Simulation summary

NbO6SnTa (Cm) ((001)-plane biaxial strain: -1%) was studied in GGA-PBEsol (remark: without LO-TO splitting), where its top zone-centre optical mode equals 809 cm-1.
Within r2SCAN meta-GGA, cubic Laves phase Cr2Ta ((111)-plane biaxial strain: +0.75%) (remark: without LO-TO splitting) is found to have a top zone-centre optical mode of 411 cm-1.
Within r2SCAN meta-GGA, GeNi2Ru2Si3Sr2 (C2) ((001)-plane biaxial strain: +1.5%, cell clamped out of plane) (remark: without LO-TO splitting) is found to have a top zone-centre optical mode of 409 cm-1.
BaCaOS (P6_3mc) was studied in BEEF-vdW (remark: without LO-TO splitting), where its top zone-centre optical mode equals 525 cm-1.
Within MACE-MPA-0 (machine-learned potential), Au2CuSbSe4 (I-42m) (at 2 GPa) (remark: without LO-TO splitting) is found to have a top zone-centre optical mode of 173 cm-1.
Ba2Au (R-3m) was studied in PET-OMAD-S (machine-learned potential) (remark: without LO-TO splitting), where its top zone-centre optical mode equals 88 cm-1.
cubic calcium metasilicate perovskite (-1% [001] uniaxial strain) was studied in rigid-ion Morse (force field) (remark: without LO-TO splitting), where its top zone-centre optical mode equals 831 cm-1.
Within PET-MAD-S 1.6+D3(BJ) (machine-learned potential), F6SSr (C2) (remark: without LO-TO splitting) is found to have a top zone-centre optical mode of 777 cm-1.
Within HSE06 hybrid DFT, Be5MgS2Te4 (P3m1) (-1.5% [0001] uniaxial strain) (remark: without LO-TO splitting) is found to have a top zone-centre optical mode of 632 cm-1.
Within GGA-PBEsol, O6SSiSr (P312) (remark: without LO-TO splitting) is found to have a top zone-centre optical mode of 878 cm-1.
Within PET-OMat-S (machine-learned potential), Cd2MnS3 (P6_3mc) (remark: not the ground state; without LO-TO splitting) is found to have a top zone-centre optical mode of 307 cm-1.
Within PET-OMat-S (machine-learned potential), Cs3NbO2S2 (Imm2) (remark: without LO-TO splitting) is found to have a top zone-centre optical mode of 792 cm-1.
Ga2IBr (C2/m) was studied in DFT-LDA (remark: without LO-TO splitting), where its top zone-centre optical mode equals 329 cm-1.
Within r2SCAN meta-GGA, Cd3Se4Sn (I-42m) (-2% [100] uniaxial strain) (remark: without LO-TO splitting) is found to have a top zone-centre optical mode of 174 cm-1.
Within r2SCAN meta-GGA, ScInN2 (Pmmn) (-3% uniaxial strain along [001]) (remark: without LO-TO splitting) is found to have a top zone-centre optical mode of 611 cm-1.
CGaTaTi (P-3m1) ((0001)-plane biaxial strain: +3%) was studied in MACE-MPA-0 (machine-learned potential) (remark: without LO-TO splitting), where its top zone-centre optical mode equals 553 cm-1.